[band alignment in G0W0 (on r²SCAN's bands)] Ca3WO6(11-20) slab (R3), against: GaN (remark: about 0.4 eV less on a face of like energy): G0W0 valence band offset (hole barrier) from GaN = 0.86 eV, limiting energy barrier from GaN calculated with one-shot GW = 0.86 eV